Calculated properties

InAl4Sb5 (space group Imm2) / r2SCAN+rVV10 / magnetic moment 0.00 Bohr magnetons per atom
Sc4Zr3O12 (space group P-1) / DFT-r2SCAN / magnetic moment 0.00 Bohr magnetons per atom
Sc12Co2OsSnSi2 (space group P-6) / DFT-r2SCAN (remark: the magnetic order is undecided) / magnetic moment 0.00 Bohr magnetons per atom
DyGaO3 (space group P6_3cm) / DFT-r2SCAN (remark: 4f moments left out) / magnetic moment 0.00 Bohr magnetons per atom